## CTa (Fm-3m, #225), B bound to the Ta vacancy
PBEsol on rescaled r2SCAN geometries results
remark: not checked against measurements
log₁₀(N_vac/N_host) for a trapped B fraction of 0.5 at T = 100 °C: -46.3
log₁₀(N_vac/N_host) for a trapped B fraction of 0.5 at T = 400 °C: -25.9
log₁₀(N_vac/N_host) for a trapped B fraction of 0.5 at T = 800 °C: -16.4